{"formula": "Ir(111) surface with a 1/4 ML (2×2) oxygen overlayer in fcc hollow sites", "case": "surface Ir atom (bonded to 9 Ir, and to 2 C of the adsorbate; 1.0 Å below the adsorbate-free surface's top heavy atom) beside intact adsorbed CpH, adsorbate coverage of 0.98 per nm²", "xc": "RPBE ΔSCF on r2SCAN+rVV10 geometries", "remark": "its lab check passed, but had no case like this; a bond of the surface opens", "core-level Ir 4f7/2 binding energy (from the Fermi level, calibrated to one measured line) [eV]": 60.50, "core-level Ir 4f7/2 binding-energy shift (relative to the substrate's own line) [eV]": -0.31}